Computed values

compound & case & method & remark & result \\
\hline
gaseous C(OH) & name: hydroxocarbon & ωB97M-V without VV10//ωB97X-D3(BJ) & - & magnitude of the dipole moment 2.74 D \\
amorphous In-Ga mixed oxide with a molar In-to-Ga ratio of 1:2 & In atom (bonded to 5 O; 2.51 Å from the defect) at interstitial H (charge +1; as a hydroxyl; nearest metals Ga at 2.3 Å, In at 2.5 Å, In at 2.5 Å, Ga at 2.7 Å and Ga at 2.9 Å) & r²SCAN & not checked against measurements; a learned potential made the glass; without the cell's charged background, about 0.2 eV higher per unit of positive charge; with the core hole its sign may differ & In 1s binding energy shift without final-state effects, relative to the In average in the defect-free film 0.10 eV; ΔE$_B$(In 1s, initial state) with respect to the same site in the defect-free cell 0.23 eV \\
[Ru(NH$_2$OH)$_2$(H$_2$O)$_4$]2+ in water & octahedral, singlet, ligand bound by 2 amine N, protonated at O on N ×2; ligand, in any protonation state: hydroxylamine & B3LYP-D4/C-PCM with no outer waters & - & shortest bond length from Ru to the ligand's amine N 2.060 Å; longest bond length from Ru to the ligand's amine N 2.068 Å; shortest bond distance between ruthenium and an aqua ligand 2.137 Å; length of the longest ruthenium–water bond 2.177 Å \\
corundum-type gallium oxide & Cr substitutional on Ga & r²SCAN & - & number of unpaired electrons (q = +3) 0.0; number of unpaired electrons (q = +2) 1; number of unpaired electrons (q = +1) 2; number of unpaired electrons (q = 0) 3; on-site magnetic moment of Cr in the +2 charge state, integrated over the PAW sphere 1.11 Bohr magnetons; on-site magnetic moment of Cr in the +1 charge state, integrated over the PAW sphere 1.88 Bohr magnetons \\